First-principles data

## monoclinic BaLaLiO6W [C2/c]
HSE06 hybrid DFT results
net moment: 0.00 μB/atom

## orthorhombic Cd2O4Pb [Pbam]
r2SCAN+rVV10 results
shear modulus: 45 GPa
Young's modulus: 121 GPa

## monoclinic Cl7ReW [C2/m]
r2SCAN+U+rVV10 results
energy of formation: -0.92 eV/atom

## hexagonal Be2Cr [P63/mmc]
r2SCAN meta-GGA results
largest atomic moment: 2.65 μB
magnetisation: 0.00 T
lead of parallel spins over the best other order: -369 meV per magnetic atom

## vacancy-ordered double perovskite cesium hexachloroplumbate(IV) [Fm-3m]
GGA-PBE results
net moment: 0.00 μB/atom

## triclinic AgF6Zr [P-1]
r2SCAN meta-GGA results
density: 4.20 g/cm³
energy above competing phases: 70 meV/atom
cohesive energy: 4.69 eV/atom

## K2NiPdF6 [P4/mmm]
HSE06 hybrid DFT results
energy of formation: -2.35 eV/atom

## rhombohedral Be3CuMnTi [R3m]
r2SCAN meta-GGA results
energy of formation: -0.06 eV/atom

## trigonal Ag5In2O6 [P-31m]
r2SCAN meta-GGA results
volume: 14.1 Å³/atom

## AgPdCrF6 [Cm]
r2SCAN+U results
volume: 13.9 Å³/atom

## orthorhombic PdSe2Tl2 [Immm]
r2SCAN meta-GGA results
volume: 26.7 Å³/atom

## orthorhombic Ca3LiSn2 [Pmc21]
GGA-PBE results
energy of formation: -0.56 eV/atom